Calculated properties

GGA-PBE run on Cd2HgS3 [#156], neutral S vacancy (next to 4 Cd), biaxially strained by -1% in the (0001) plane ({111} in cubic notation), cell of 24 atoms finished: theoretical width of the largest electronic gap close to EF = 0.718 eV, theoretical gap between the highest occupied and lowest unoccupied levels = 0.718 eV